Calculated properties

Q: What does r2SCAN on HSE06 geometries give for a silicon dopant on an aluminum site neighboring an aluminum vacancy defect in alpha-Al2O3 (charge +1, spin 3/2, about C3 symmetry, nucleus: Al with 6 O at 1.84 to 1.99 Å, 1.87 Å from the atom with the most spin, mean of 3 alike) (remark: the ground state is unsure; the isotropic part lacks core polarization)?
A: The isotropic hyperfine parameter a for ²⁷Al is -6.50 MHz and the ²⁷Al dipolar hyperfine coupling b (A∥ = a_iso + 2b) is 0.35 MHz.

Q: What does DD-PBE0 on HSE06 geometries give for a carbon dopant on an aluminum site in wurtzite AlN (charge +2, spin 1/2, about Cs symmetry, nucleus: Al with 4 N at 1.85 to 2.04 Å, 5.15 Å from the atom with the most spin, mean of 2 alike) (remark: the isotropic part lacks core polarization)?
A: The isotropic hyperfine parameter a for ²⁷Al is -1.67 MHz and the ²⁷Al dipolar hyperfine coupling b (A∥ = a_iso + 2b) is 0.27 MHz.